Calculations on the reaction O-SiMe(OMe)2* + H2O → O-SiMe(OH)(OMe)* + MeOH (co-reactant's ligand exchange; following O-H* + SiMe(OMe)3 → O-SiMe(OMe)2* + MeOH; the grafted Si is bonded to one O of the surface) on hydroxylated α-cristobalite SiO2(101) (single silanols, 4.9 OH/nm²) (calculated in a cell of 1.63 square nanometers) with transition-state theory on r2SCAN+rVV10 (remark: this method missed its lab check on barriers; a higher saddle may lie on the way) yield a log10(r/s⁻¹) per free site from the gas at 1 Torr and 100 °C of -5.2, a log10(r/s⁻¹) per free site from the gas at 1 Torr and 200 °C of -4.0, a log10(r/s⁻¹) per free site from the gas at 1 Torr and 300 °C of -3.3, a log10(r/s⁻¹) per free site from the gas at 1 Torr and 400 °C of -2.7, a log10 k for the surface reaction of the adsorbed reactant (k in s⁻¹, 100 °C) of -3.5 and a log10 k for the surface reaction of the adsorbed reactant (k in s⁻¹, 200 °C) of -0.4. Calculations on an O atom (bonded to 1 Ga and 3 Zn; 3.13 Å from the defect) at an O vacancy holding one H (charge -1; as H on metal; the missing O was bonded to 1 Ga and 3 Zn; nearest metals Zn at 1.7 Å, Ga at 1.9 Å, Zn at 1.9 Å, Zn at 2.0 Å and Zn at 3.5 Å) in non-crystalline Ga-Zn oxide of metal composition Ga:Zn = 1:2 with HSE06 on r2SCAN geometries (remark: such values missed their lab check; a learned potential made the glass; it may ionize in a larger cell; metals trap two of the electrons, and in HSE06 such forms are almost never as stable as charge +1) yield a NQCC C_Q for ¹⁷O of -2.72 MHz. With r2SCAN+rVV10, we obtain for HfO2 in the orthorhombic Pbcn structure with 6.25% Sr and 12.5% Ta substitution on the cation sublattice (fully relaxed, single Hf26Ta4Sr2O64 SQS) (remark: not checked against measurements) a smallest of the three pseudocubic lattice parameters of 4.940 Å, an intermediate axis length of the pseudocubic unit cell of 5.197 Å and a max(a_pc, b_pc, c_pc) of 5.647 Å. Calculations on an O atom (bonded to 5 Zn; 2.78 Å from the defect) at an O vacancy (charge 0; the missing O was bonded to 4 Zn; nearest metals Zn at 1.4 Å, Zn at 1.6 Å, Zn at 1.7 Å, Zn at 2.3 Å and Zn at 3.1 Å) in non-crystalline In-Zn oxide of metal composition In:Zn = 1:2 with DFT (r2SCAN) (remark: such values missed their lab check; a learned potential made the glass) yield a NQCC C_Q for ¹⁷O of -1.53 MHz and a quadrupole asymmetry parameter η of 0.60. With HSE06 on r2SCAN geometries, we obtain for an In atom (bonded to 6 O; 3.96 Å from the defect) at interstitial H (charge -1; as H on metal; nearest metals Ga at 1.6 Å, Ga at 1.8 Å, Ga at 2.8 Å, In at 3.0 Å and Ga at 3.2 Å) in amorphous In-Ga-Zn oxide (In:Ga:Zn = 1:2:1) (remark: such values missed their lab check, which had only other elements; a learned potential made the glass; usually not the lowest form at this charge) a nuclear quadrupole interaction constant C_Q(¹¹⁵In) of -193 MHz. Calculations on the gas-phase protonolysis TS for NbCl2F3 + HCl → NbCl3F2 + HF (singlet reaction channel) with ωB97X-D3(BJ) yield an imaginary frequency magnitude of 641 1/cm and an overall charge on the first reactant's atoms by Hirshfeld (stockholder) partitioning of 0.00 e. With DD-r2SCAN, we obtain for the v_{O}–Zr_{Sc} pair in cubic Sc2O3 (most stable geometry for each charge state) (remark: not checked against measurements) a defect relaxation volume in charge state -1 at E_F = E_VBM of 4.0 Å3, a trace of the relaxation volume tensor for q = -1, E_F at the CBM of 2.6 Å3, a biaxial strain coefficient of the defect formation energy ((001) plane, tensile positive), lowest value over all orientations, charge state -1, Fermi energy at the valence-band edge of -75 meV/%, a (dE_f/dε_∥)_max over orientations, (001) biaxial strain, tension positive, q = -1, E_F = E_VBM of -16 meV/%, a lowest slope of formation energy vs. tensile strain among defect orientations, uniaxial stress along [110], charge -1, Fermi level at the valence band maximum of -42 meV/% and an upper limit over orientations of the formation energy vs. tensile strain slope, uniaxial stress along [110], charge -1, Fermi energy at the valence band edge of -7 meV/%. With r2SCAN+rVV10//rev-vdW-DF2, we obtain for CO loss from Ru(CO)5* to give Ru(CO)4* and CO* on Ru(0001) with a pre-existing adlayer of 3.8 CO per nm² (1.59 nm² of surface per periodic cell) (remark: the same calculation in rev-vdW-DF2 missed its lab check on clean surfaces' barriers; the saddle is mainly another motion than the bond's breaking) a saddle-point energy with respect to the gaseous reactant of -4.83 eV and a transition-state energy relative to that on the clean surface, both referenced to the gas phase of 0.40 eV. Calculations on the O interstitial near the amorphous HfO2/monolayer MoS2 interface (0.1 Å into the monolayer MoS2 from interface 2, bonded to 3 Hf at charge +2, bonded to 3 Hf at charge -2) with HSE06+D3(BJ) (remark: one site in one model; a metastable level; the defect moves or rebonds away from this site; its depth differs with its charge; this method missed its lab check; includes rebonding) yield a mass-weighted distortion ΔQ (-1/-2) of 23.1 amu^½ Å. Calculations on the reaction Si3H8* → SiH3SiHSiH3* + H* on Si-terminated tetragonal WSi2(112) precovered with 12.9 O per nm² (1.24 nm² cell) with r2SCAN+rVV10//rev-vdW-DF2 (remark: not checked against measurements; the surface itself rearranges; it may split as it lands; may include a further rebuilding of the surface) yield a reaction energy for separately adsorbed reactants and products of -0.40 eV. With HSE06 on r2SCAN geometries, we obtain for an O atom (bonded to 3 Ga at 1.86 to 1.96 Å) (the higher in coupling of 2 such) in non-crystalline In-Ga oxide of metal composition In:Ga = 1:5 (non-defective cell, melt-quench realization 7) (remark: such values missed their lab check; a learned potential made the glass) a NQCC C_Q for ¹⁷O of 6.39 MHz. With r2SCAN ΔSCF on r2SCAN+rVV10 geometries, we obtain for an Al atom (bonded to 3 C, and to 2 Ge of the surface) of intact adsorbed AlMe3 on bare Ge(100), with buckled dimers (p(2×2)) (coverage 0.78 per nm²) (remark: not checked against measurements; at best metastable, as a reacted form is lower) an Al 2p3/2 core-level shift vs. Al bonded to 3 C in gas-phase Al(CH3)3 of -0.94 eV, a ground-state (initial-state) contribution to the Al 2p3/2 binding-energy shift relative to Al bonded to 3 C in gaseous AlMe3 of 1.64 eV and a ΔE_FS, final-state Al 2p3/2 shift relative to Al with 3 C neighbours in free trimethylaluminium of -2.58 eV. With hybrid DFT (HSE06), we obtain for the Ge_{Ga}–Fe_{Ga} pair in monoclinic Ga2O3 (charge +1, spin 5/2, on the Ga site with 4 O at a mean 1.84 Å and the Ga site with 6 O at a mean 2.00 Å, about C1 symmetry, nucleus: O with 2 Ga at 1.84 to 1.95 Å and 1 Fe at 1.93 Å, 1.93 Å from the atom with the most spin) a p-projected spin magnetization within the atom's PAW sphere of 0.123 electrons. With r2SCAN ΔSCF on r2SCAN+rVV10 geometries, we obtain for an N atom (in F2HN, which has no bond to the surface; bonded to H and 2 F; donating an H bond to N) of reacted NF3 (split into F2HN (with H from the slab, with no bond to the surface) and F (on Ti)) on (111) face of TiN with NH filling all positions of the missing next nitrogen layer (at a coverage of 1.08/nm²) (remark: its lab check passed, but had no case like this; an idealized termination; other products may be lower; a charge-transfer final state, so the main line may lie higher) a N 1s core-level binding energy relative to E_F (calibrated against one experimental peak) of 402.53 eV, a N 1s binding energy shift relative to the substrate peak of 5.31 eV and a final-state relaxation term in BE(N 1s) − BE(substrate N 1s) of 1.08 eV. Calculations on the NiCl2 + Al(C2H5)3 → Ni(C2H5)Cl + Al(C2H5)2Cl ligand-exchange transition state in the gas phase (singlet PES, step 2/2) with ωB97X-D3(BJ) yield a Ni–Cl separation for the bond that undergoes scission in the reaction of 2.22 Å, a Mayer bond order of the Ni–Cl bond broken in the reaction of 0.58, an Al–C separation for the bond that undergoes scission in the reaction of 2.91 Å, a Mayer bond order of the Al–C bond broken in the reaction of 0.09, a Ni-C bond distance (bond that forms during the reaction) of 1.90 Å and a Ni–C Mayer BO (bond made in the reaction) of 0.96. Calculations on an ordered monolayer of the carboxylic acid C5H10O2 (R-COOH → RCOO* + ½ H2, R = butyl) on bare NiAl(110) (3.46 molecules per nm², 2 per cell) with r2SCAN+rVV10 on rev-vdW-DF2 geometries (remark: not checked against measurements) yield a grafting energy per molecule from the vapour onto the ungrafted surface (favourable when negative) of -1.74 eV and a substrate workfunction (WF) before SAM deposition of 4.86 eV.